Q: What does PBEsol+D3(BJ) give for Ga4Te2SeS (P3m1, no. 156) (remark: doubtful: it includes the strain energy of another functional's geometry)?
A: The ΔH_mix relative to Ga2TeSe (P-6m2) and Ga2TeS (P-6m2) is 1.287 meV per atom.